Simulation summary

[r2SCAN+rVV10] In2O3–ZnO glass (51.5 mol% In2O3, 48.5 mol% ZnO) (remark: a learned potential made the glass): electronic dielectric constant = 4.55, static dielectric constant ε_0 = 15.1
[r2SCAN+rVV10] Hf0.44Al0.29Si0.17Zr0.1O1.372N0.322 glass (remark: a learned potential made the glass): electronic dielectric constant = 3.95, static dielectric constant ε_0 = 13.7
[r2SCAN+rVV10] amorphous Al92Zr8 oxide (remark: a learned potential made the glass): electronic dielectric constant = 2.99, static dielectric constant ε_0 = 10.5
[r2SCAN+rVV10] (SiO2)0.876(B2O3)0.124 glass (remark: a learned potential made the glass): electronic dielectric constant = 2.13, static dielectric constant ε_0 = 3.66
[r2SCAN+rVV10] amorphous Zn58Sn24Mg18 oxide (remark: a learned potential made the glass): electronic dielectric constant = 4.04, static dielectric constant ε_0 = 13.8
[r2SCAN+rVV10] Ge14Se19S67 glass (at.%) (remark: a learned potential made the glass): electronic dielectric constant = 4.81, static dielectric constant ε_0 = 5.66
[r2SCAN+rVV10] amorphous Zr72Ta21Lu7 oxide (remark: a learned potential made the glass): electronic dielectric constant = 4.57, static dielectric constant ε_0 = 22.4
[r2SCAN+rVV10] melt-quenched amorphous Hf0.57Zr0.23Ta0.15Si0.05O2.08 (remark: a learned potential made the glass): electronic dielectric constant = 4.46, static dielectric constant ε_0 = 21.8